DFT results

r2SCAN predicts that V2FePd6 (space group Fmmm) has a stiffness matrix element C44 of 88.7 GPa, a stiffness matrix element C55 of 116 GPa and a stiffness matrix element C66 of 91.8 GPa.